DFT results

1. Cl-covered Au(100) at a coverage of 3.0 Cl atoms/nm², starting from the clean surface, 1.34 nm² cell: r2SCAN+rVV10 (remark: from a provisional projection) arithmetic mean of the Cl-Au ICOHP over added Cl atoms bonded to 2 Au -1.58 eV, ICOBI bond index of the Cl–Au bonds, averaged over added Cl with Au coordination number 2 0.25